Computed values

Formula, System, Theory, Remark, Result
"Si(GeH3)2(OH)-H + H2O2 reaction (aqueous Si-H oxidation, cluster model of SiGe)", "3 further explicit waters, etchant at 1 mol/L, an alternative to the lowest path found, multistep oxidation", ωB97M-V/C-PCM//B3LYP-D4, "this method missed its lab check; probably too high, as this functional overestimates saddles with a long O-O bond", maximum Gibbs energy rise from the reactants or any minimum to a later transition state at 25 °C 130.0 kJ mol⁻¹
oxidation of the Si-Si bond in the silicon cluster model Si(OH)3-SiH3 by Cl2 in aqueous solution, "3 further explicit waters, etchant at 1 mol/L, one-step oxidation", LC-ωPBE-D3(BJ)/SMD//B3LYP-D4, this method missed its lab check, maximum Gibbs energy rise from the reactants or any minimum to a later transition state at 25 °C 97.3 kJ mol⁻¹; log10(k_Eyring/s⁻¹) per bond at 25 °C with 1 mol/L etchant -4.3
the aqueous cleavage of the Si-O bond of Si(OH)2-O in the ring Si(OH)2O(SiH2O)2 (a cluster model of strained SiO2) by HF2⁻, "3 further explicit waters, etchant at 1 mol/L, associative path", PBE0-D3(BJ)/SMD//B3LYP-D4, this method missed its lab check, maximum Gibbs energy rise from the reactants or any minimum to a later transition state at 25 °C 47.4 kJ mol⁻¹; log10(k_Eyring/s⁻¹) per bond at 25 °C with 1 mol/L etchant 4.5
NH3-induced splitting of SiF3-OSiH3 (SiO2 model cluster) at its Si–O bond under aqueous conditions, "3 further explicit waters, etchant at 1 mol/L, an alternative to the lowest path found, associative path", r²SCAN-D4/SMD//B3LYP-D4, "this method missed its lab check; rough, as a constrained structure stands in for a saddle", maximum Gibbs energy rise from the reactants or any minimum to a later transition state at 25 °C 84.7 kJ mol⁻¹
aqueous cleavage of the Si-O bond of Si(OPO(OH)2)(OSiH3)2-OSiH3 (a cluster model of SiO2) by H3PO4, "3 further explicit waters, etchant at 1 mol/L, associative path", ωB97M-V/SMD//B3LYP-D4, this method missed its lab check, maximum Gibbs energy rise from the reactants or any minimum to a later transition state at 25 °C 40.7 kJ mol⁻¹; log10(k_Eyring/s⁻¹) per bond at 25 °C with 1 mol/L etchant 5.7; dilute-limit log k at 25 °C (k = second-order Eyring rate constant per bond in M⁻¹ s⁻¹) 6.4
Nb-N bond-breaking reaction in wet etching of an oxidized niobium nitride surface (modeled as the cluster NbO(OH)2-NHNbO(OH)2) by aqueous OH⁻, "3 further explicit waters, etchant at 1 mol/L, hydrolysis", PBE0-D3(BJ)/SMD//B3LYP-D4, "this method missed its lab check; the metal has fewer neighbors than in many solids, so may react far more easily than its film; the metal may hold too few waters; ωB97M-V's barriers on metals are below measured ones; forms with a further bridge, which can be much lower, were left out", maximum Gibbs energy rise from the reactants or any minimum to a later transition state at 25 °C 44.7 kJ mol⁻¹; log10(k_Eyring/s⁻¹) per bond at 25 °C with 1 mol/L etchant 5.0
aqueous cleavage of the Si-N bond of Si(OH)3-NH2 (a cluster model of silicon nitride) by acetic acid, "3 further explicit waters, etchant at 1 mol/L, associative path", ωB97M-V/SMD//B3LYP-D4, this method missed its lab check; ωB97M-V's Si-N barriers are far below those from measured etch rates, maximum Gibbs energy rise from the reactants or any minimum to a later transition state at 25 °C 25.0 kJ mol⁻¹; log10(k_Eyring/s⁻¹) per bond at 25 °C with 1 mol/L etchant 8.4
reaction in which peracetic acid oxidizes the Ge–Si bond of the SiGe model cluster GeF3–SiH3 in water, "3 further explicit waters, etchant at 1 mol/L, an alternative to the lowest path found, multistep oxidation", r²SCAN-D4/SMD//B3LYP-D4, "this method missed its lab check; rough, as a constrained structure stands in for a saddle; ωB97M-V's barriers for Ge and SiGe are far above those from measured etch rates", maximum Gibbs energy rise from the reactants or any minimum to a later transition state at 25 °C 33.0 kJ mol⁻¹
H3PO4-aided breaking of the Si-Si bond by H2O under aqueous conditions in silicon modeled as the cluster SiH2(SiH3)-SiH3, "3 further explicit waters, etchant at 1 mol/L, an alternative to the lowest path found, direct path with no adduct", PBE0-D3(BJ)/SMD//B3LYP-D4, this method missed its lab check, maximum Gibbs energy rise from the reactants or any minimum to a later transition state at 25 °C 153.6 kJ mol⁻¹
the aqueous cleavage of the Si-N bond of Si(NH2)2F-NH2 (a cluster model of silicon nitride) by HF with H3O⁺, "3 further explicit waters, etchant at 1 mol/L, its parts already together, associative path", DLPNO-CCSD(T)/CBS//B3LYP-D4 plus ωB97M-V/SMD solvation, this method missed its lab check; a lower path may exist; ωB97M-V's Si-N barriers are far below those from measured etch rates, maximum Gibbs energy rise from the reactants or any minimum to a later transition state at 25 °C 51.4 kJ mol⁻¹; log10 of the Eyring rate constant per bond (s⁻¹) at 25 °C and 1 M preassociated etchant 3.8
the aqueous cleavage of the Si-H bond of SiF3-H by F⁻, "3 further explicit waters, etchant at 1 mol/L, an alternative to the lowest path found, associative path", ωB97M-V/SMD//B3LYP-D4, "this method missed its lab check; rough, as a constrained structure stands in for a saddle", maximum Gibbs energy rise from the reactants or any minimum to a later transition state at 25 °C 79.1 kJ mol⁻¹
aqueous-phase In–O bond scission by HF + H3O⁺ in the In2O3 model cluster In(OH)F(H2O)-OIn(OH)2(H2O), "3 further explicit waters, etchant at 1 mol/L, its parts already together, a path on which the metal first binds the new group", ωB97M-V/C-PCM//B3LYP-D4, "this method missed its lab check; the metal has fewer neighbors than in many solids, so may react far more easily than its film; the metal may hold too few waters; ωB97M-V's barriers on metals are below measured ones; forms with a further bridge, which can be much lower, were left out", maximum Gibbs energy rise from the reactants or any minimum to a later transition state at 25 °C 43.3 kJ mol⁻¹; log10 of the Eyring rate constant per bond (s⁻¹) at 25 °C and 1 M preassociated etchant 5.2
"SiH(GeH3)F-H + H2O2 reaction (aqueous Si-H oxidation, cluster model of SiGe)", "3 further explicit waters, etchant at 1 mol/L, multistep oxidation", PBE0-D3(BJ)/SMD//B3LYP-D4, this method missed its lab check, maximum Gibbs energy rise from the reactants or any minimum to a later transition state at 25 °C 90.8 kJ mol⁻¹; log10(k_Eyring/s⁻¹) per bond at 25 °C with 1 mol/L etchant -3.1
"breaking of the Si-O bond in a cluster model of SiO2, Si(OH)F2-OSiH3, on reaction with HF2⁻ in the aqueous phase", "no further explicit waters, etchant at 1 mol/L, associative path", LC-ωPBE-D3(BJ)/SMD//B3LYP-D4, "this method missed its lab check; with so few waters the separated reactants lie too high, so the etchant seems too reactive", maximum Gibbs energy rise from the reactants or any minimum to a later transition state at 25 °C 48.9 kJ mol⁻¹; log10(k_Eyring/s⁻¹) per bond at 25 °C with 1 mol/L etchant 4.2
silicon–chlorine bond scission in SiH3-Cl on reaction with OH⁻ under aqueous conditions, "3 further explicit waters, etchant at 1 mol/L, direct path with no adduct", DLPNO-CCSD(T)/CBS//B3LYP-D4 plus ωB97M-V/SMD solvation, "this method missed its lab check; rough, as its top isn't a saddle", maximum Gibbs energy rise from the reactants or any minimum to a later transition state at 25 °C 33.9 kJ mol⁻¹; log10(k_Eyring/s⁻¹) per bond at 25 °C with 1 mol/L etchant 6.9
the aqueous cleavage of the Si-H bond of Si(BH3⁻)(SiH3)(OH)-H (a cluster model of silicon with boron) by HF, "3 further explicit waters, etchant at 1 mol/L, associative path", PBE0-D3(BJ)/SMD//B3LYP-D4, this method missed its lab check, maximum Gibbs energy rise from the reactants or any minimum to a later transition state at 25 °C 105.6 kJ mol⁻¹; log10(k_Eyring/s⁻¹) per bond at 25 °C with 1 mol/L etchant -5.7